HSE06 run on IrAl6Si2 (P-62m, No. 189), (10-10) face, 5.8 Å slab finished: E_vac − EF = 4.07 eV
PBEsol run on Zr2In (C2/m), (100) surface, 11.5 Å film finished: E_vac − EF = 4.47 eV
AM05 run on Cs2RuCl6 (Fm-3m), (110) surface, 10.7 Å film finished: E_vac − EF = 5.38 eV
N12 run on LaPtRhGe2, (100)-oriented film, ~8 Å thick, indexed on the ordered crystal's axes finished: E_vac − EF = 3.68 eV
PBEsol run on YNiAl3 (Pnma), (001) surface, 15.8 Å film finished: E_vac − EF = 3.03 eV
PBEsol run on HfTiPt2Se8, gallium-for-platinum substitution (Ga(Pt)) (site 1 of 2) in a sheet, site fraction 1/4 finished: E_vac − EF = 5.53 eV
r2SCAN+rVV10 run on Ta4VMn5 (P4/mmm, No. 123), (101) face, 8.8 Å slab finished: E_vac − EF = 3.96 eV
PBEsol run on Ca3Al2Ge4 (C2/m), (010) surface, 8.2 Å film finished: E_vac − EF = 3.64 eV
r²SCAN run on CaTaIr (P4/nmm, No. 129), (100) face, 11.1 Å slab finished: E_vac − EF = 3.56 eV
r²SCAN run on L21 GdCu2In, (110) face, 9.3 Å slab finished: E_vac − EF = 3.48 eV
HSE06 run on MgHf2Ni2 (P4/mbm, No. 127), (100) face, 3.6 Å slab finished: E_vac − EF = 3.53 eV
LDA run on body-centered cubic V, (10-10) face, 11.1 Å slab finished: E_vac − EF = 4.25 eV [lab value: V (bcc, Im-3m): work function = 4.3 eV (photoelectric emission)]
SG4 run on Sr2Ga3 (Fdd2, No. 43), (100) face, 10.4 Å slab finished: E_vac − EF = 2.26 eV
r²SCAN run on TiMo3, (010)-oriented film, approx. thickness: 9 Å, orientation: {110} (parent cubic basis) finished: E_vac − EF = 4.57 eV
rVV10 run on Li2OsCl6 (R-3, No. 148), free-standing 2D crystal, layer count 1 finished: E_vac − EF = 6.26 eV
PBEsol run on Ti3AsSe3 (P63/m, No. 176), (0001) face, 8.8 Å slab finished: E_vac − EF = 4.49 eV